At the transition-state theory on HSE06-D3(BJ)//r²SCAN+rVV10 level, the reaction O-H* + BMe3 → O-BMe2* + CH4 (first ligand exchange) on α-cristobalite SiO2(101) with 4.9 single silanols per nm² (1.63 nm² cell) (remark: r2SCAN+rVV10 missed its lab check on barriers) shows a log10 of the first-order rate constant in s⁻¹ for barrier crossing from the adsorbed state at 300 °C of 3.5 and a log10 of the first-order rate constant in s⁻¹ for barrier crossing from the adsorbed state at 400 °C of 4.7. At the transition-state theory on rev-vdW-DF2//r²SCAN+rVV10 level, the reaction GaCH3(g) + H* → GaH(CH3)* (insertion in a surface bond) at a surface Ge atom next to Si on Si(001)-2×1 with H termination (slab area 2.36 nm² per cell) (remark: not checked against measurements) shows a log10 of the first-order rate constant in s⁻¹ for barrier crossing from the adsorbed state at 800 °C of 8.8 and a log10 of the first-order rate constant in s⁻¹ for barrier crossing from the adsorbed state at 1000 °C of 9.3. At the transition-state theory on r²SCAN+rVV10 level, the etch step (*Si)SiBr3 → *SiBr + SiBr2(g) (SiBr2 leaving) on Si(111) with one H on each top Si atom (1.15 nm^2 surface supercell) (remark: this method missed its lab check on barriers) shows a log10 of the rate coefficient for barrier crossing in s⁻¹ at 25 °C of -15.7, a log10 of the rate coefficient for barrier crossing in s⁻¹ at 250 °C of -3.4 and a log10 of the rate coefficient for barrier crossing in s⁻¹ at 600 °C of 3.2. According to transition-state theory on rev-vdW-DF2//r²SCAN+rVV10, the reaction N-H* + SiCl4 → N-SiCl3* + HCl (first ligand exchange) on β-Si3N4(0001) with 6.0 surface NH2 and 6.0 surface NH species per square nanometre (periodic surface cell, 1.50 nm²) (remark: r2SCAN+rVV10 missed its lab check on barriers; a lower path may exist) has a log₁₀ of the first-order rate constant for reaction from the adsorbed state, in s⁻¹, at 300 °C of 10.9 and a log₁₀ of the first-order rate constant for reaction from the adsorbed state, in s⁻¹, at 400 °C of 11.2.